When Hf₈N₅ in P-4m2 (uniaxial [001] strain of +3.6%, laterally clamped) is calculated with PBEsol, the computed band gap is 0.00 eV.